Task: estimate the r²SCAN result for MgBe3Te4 (space group P-43m).
Answer: mean electronic dielectric constant ε∞ 6.371, static refractive index n(0) averaged over directions 2.524 and optical anisotropy Δn (ne − no) 0.000

Task: estimate the optPBE-vdW result for RuCuNiAl3 (space group P3m1).
Answer: ΔEf -0.51 eV atom⁻¹

Task: estimate the PET-OMat-S (machine-learned potential) result for SmBi2O4Cl (space group P4/mmm) (remark: without LO-TO splitting).
Answer: highest phonon wavenumber at q = 0 (without LO–TO splitting) 511 cm^-1

Task: estimate the PBEsol result for Pb2CGe (space group R3m).
Answer: B0 56 GPa

Q: What does LDA give for Co3Al (space group Fm-3m)?
A: The volume is 10.6 Å3/atom.

Task: estimate the PET-MAD-S 1.6 (machine-learned potential) result for Ga4PAs2Sb (space group Pmm2) (remark: without LO-TO splitting).
Answer: highest phonon wavenumber at q = 0 (without LO–TO splitting) 343 cm^-1

Q: What does PBEsol give for Li2InCl3 (space group Immm)?
A: The theoretical energy band gap is 2.66 eV.

Task: estimate the PET-OMat-S (machine-learned potential) result for ScRhPt2 (space group P4/mmm) (+2% [100] uniaxial strain, lateral dimensions fixed).
Answer: strain energy per atom 5.216 meV/atom and uniaxial stress σ (positive in tension) 5.170 GPa